First-principles data

crystal  space group  functional  plasma frequency [eV]  √⟨v_F²⟩ [×10⁵ m/s]  ρλ [×10⁻¹⁶ Ω m²]  minimum plasma frequency [eV]  Drude plasma energy (maximum over directions) [eV]  ρ0λ along the best axis [×10⁻¹⁶ Ω m²]
In4Au3RhBa2  P-4m2, No. 115  r²SCAN  4.17  5.70  16.7  2.80  4.71  12.9